DFT results

## hexagonal PtAuAg2 in P-6m2, #187
MACE-MPA-0 (machine-learned potential) results
lowest Γ-point phonon frequency excluding acoustic modes (imaginary reported as negative): 34.16 1/cm

## monoclinic Ga6AlP5As2 in Cm, #8, V_As (q = 0) center (site 2 of 2), 42-atom cell, from the pure elements
optPBE-vdW results
remark: doubtful: it includes the strain energy of another functional's geometry
E_form: 2.92 eV

## Co2Ge3O8 in C2/m, (100) surface, 14.3 Å film
PBEsol+DMFT results
largest paramagnetic-state d-shell local moment at long times: 2.915 Bohr magnetons
maximum instantaneous local moment of a d shell: 2.931 Bohr magnetons

## tetragonal LaPtGe3 in I4mm, #107, (100) facet, 4.5 Å film
GGA-PBEsol results
work function φ: 4.32 eV

## tetragonal SrCo4Ge6 in I-42m, #121
GGA-PBEsol results
lowest Γ-point phonon frequency excluding acoustic modes (imaginary reported as negative): 77.82 1/cm

## NbCoP in P31m, neutral Nb vacancy, 27-atom cell, from the pure elements
MACE-MPA-0 (machine-learned potential) results
E_form: 1.97 eV

## PdGa3, (100) film, about 8 Å thick
SCAN+rVV10 results
remark: doubtful
density of states within about 0.2 eV of the Fermi energy: 0.310 states/eV per atom

## cubic perovskite BaMoO3, Cd_Mo center, 1 in 8
GGA-PBEsol results
remark: doubtful
substitutional energy: 2.59 eV

## Zr2TaSe5Te in Cm, sheet, 1 layer
r2SCAN+D3(BJ) results
density of states within about 0.2 eV of the Fermi energy: 0.359 states/eV per atom

## majindeite (Mg2Mo3O8), Cd_Mg center (6-fold site), 1 in 4
GGA-PBEsol results
remark: doubtful: a label or description may not fit the structure that was computed
calculated maximum bandgap in the neighbourhood of the Fermi energy: 0.717 eV
calculated E_LUMO − E_HOMO: 0.717 eV

## tetragonal La8Ge5Bi in I-4, #82
r2SCAN meta-GGA results
unit-cell edge length a: 9.500 Å
lattice parameter c: 9.440 Å

## rhombohedral NaMnCl3 in R-3, #148, (0001) facet, 12.3 Å film
r2SCAN meta-GGA results
remark: doubtful: the result may have an error that comes from the set-up or the analysis
max. atomic spin moment m_s: 4.558 Bohr magnetons